DFT results

amorphous Al2O3 with 7.2 OH per nm², C atom (bonded to H, O and 2 C; one of 4 alike) of intact adsorbed Ti(OiPr)4, coverage 0.45 per nm² by PBEsol ΔSCF on r2SCAN+rVV10 geometries (remark: its lab check passed, but had no case like this; one small patch, and a learned potential made the glass; the surface is metastable, as it has a lower form; a bond of the surface opens) -> core-level C 1s binding energy (from the vacuum level of the adsorbate-free surface, calibrated to one measured line) 291.63 eV
reaction TiCp2(NH)* → TiCp2* + NH* on N/Ti-terminated TiN(100) by optB88-vdW//rev-vdW-DF2 (remark: this method puts whole depositions too far uphill) -> reaction energy (each species adsorbed separately) 2.11 eV
a single Ru adatom at a B step (with a triangular microfacet) of Pd(111) by transition-state theory on r2SCAN+rVV10 with PBEsol's prefactor (remark: this method missed its lab check on barriers; the adatom is metastable, as it's lower once it enters or rearranges the surface; the slab's magnetism may be an artefact) -> rate per path of hopping on the terrace (25 °C) 4.4e+10 s⁻¹, rate per path of hopping on the terrace (100 °C) 9.9e+10 s⁻¹
regular Al-O bond in the near-interface region of Al2O3 on the (001) surface of Ge, 0.9 Å into the amorphous Al2O3 from interface 1, the upper (001) face of Ge against Al2O3, total charge 0, reaction: Al-O + H2O → Al-OH + H-O by HSE06 (remark: one path at one site in one model; an end point may not be fully relaxed; the end is hardly a minimum; not checked against measurements) -> energy of the final state relative to the neutral site alone and H2O in the gas 0.35 eV
an antiparallel bilayer of H-WTe2 on GaS in AbbA BaB stacking, sites lettered from the bottom, anions in capitals, strained to a common lattice by rev-vdW-DF2 (remark: not checked against measurements) -> electrostatic potential step (vacuum above minus below) 19.5 mV, interlayer shear mode of rigid layers 15.3 cm-1, interlayer breathing mode of rigid layers 27.5 cm-1
the Σ59 (553)[1-10] symmetric tilt grain boundary in fcc Cu, pulled along its normal at 0 K with the lateral lattice held, 50-site bicrystal 2.5 Å across at its narrowest with boundaries 12 Å apart, 450 eV cutoff, strain counted from the clean bicrystal's length, tension positive by PBEsol -> normal stress (at 0% strain) 0.2 GPa, normal stress (at 3% strain) 5.9 GPa, normal stress (at 6% strain) 9.8 GPa, normal stress (at 9% strain) 13.1 GPa, normal stress (at 12% strain) 15.3 GPa, normal stress (at 15% strain) 17.5 GPa
aqueous [Mn(C10H12N2O8)(H2O)]²⁻, pentagonal bipyramidal, sextet, ligand bound by 2 amine N and 4 carboxyl O; ligand, in any protonation state: ethylenediaminetetraacetate by ωB97M-V/SMD//B3LYP-D4 with no outer waters -> lowest Wiberg bond order from Mn to the ligand's carboxyl O 0.13, highest Wiberg bond order from Mn to the ligand's carboxyl O 0.18, Wiberg bond order from Mn to the ligand's amine N 0.11, Wiberg bond order from Mn to water 0.11
wurtzite GaN alloyed with Be and Ti at 4.17% and 4.17% of the cation sites, respectively, zero stress, single Ga44Be2Ti2N48 SQS, homogeneous polarization switching via the nonpolar h-BN-like phase by r2SCAN+rVV10 (remark: this method missed its lab check; real films switch at far lower fields) -> intrinsic coercive field from the path's steepest slope (forward) 35.7 MV/cm, intrinsic coercive field from the path's steepest slope (backward) 35.1 MV/cm
fluorinated bixbyite In2O3(111), with 10.1 F per nm², recoil ejection of InF from the surface, kick along the outward normal to the group InF as a whole with ligands that it shared with its neighbours, which has 2 In-O, 3 In-F and 1 F-In bonds to the surface and whose In lies 1.32 Å below the highest atom, 1.78 nm² cell at 0 K by r2SCAN -> mean Bader charge of the F bonded to it (before the kick) -0.75 e, mean Bader charge of the In bonded to it (before the kick) 2.02 e, mean Bader charge of the O bonded to it (before the kick) -1.25 e
α-cristobalite SiO2(101) with 4.9 single silanols per nm², band of the C-H stretch of CH3 bonded to N (one mode per cell) at the reacting site after the step Hf-O-H* + Hf(NMe2)4 → Hf-O-Hf(NMe2)3* + HNMe2 (earlier: HfCl4 binds at O-H and loses Cl as HCl, then H2O replaces the grafted group's Cl with OH, releasing HCl (three times)), 1.6 nm² cell by r2SCAN+rVV10 (remark: not checked against measurements; the product may have lower forms) -> infrared intensity (per cell, field normal to the surface) 22 km/mol
restructured amorphous Si3N4 with fluorine and NH, one impact of a neutral 25 eV H atom, perpendicular incidence, target point 0.1 Å from the highest Si, line 0.69 Å from F lying 0.6 Å above the top and 0.10 Å from Si lying 0.8 Å below the top, substrate at 0 K, depth zero at the host's highest atom and negative above it by r2SCAN molecular dynamics (remark: one trajectory, not a mean; a learned potential made the glass) -> gain in potential energy (at 6.1 fs) 9.38 eV, gain in potential energy (at 7.1 fs) 3.32 eV, gain in potential energy (at 9.1 fs) 2.82 eV, gain in potential energy (at 11.8 fs) 19.51 eV, gain in potential energy (at 14.9 fs) 1.58 eV, gain in potential energy (at 16.9 fs) 1.51 eV
sinoite (Si2N2O), N–N complex (N_O–N_O), charge -1, spin 1/2, about Cs symmetry, nucleus: Si with 1 O at 1.62 Å and 3 N at 1.72 Å, 4.17 Å from the atom with the most spin, mean of 2 alike by PBEsol on HSE06 geometries (remark: this charge is never the stable one; the isotropic part lacks core polarization) -> isotropic ²⁹Si hyperfine coupling a -5.37 MHz, axial ²⁹Si hyperfine coupling b (A∥ = a + 2b) -0.67 MHz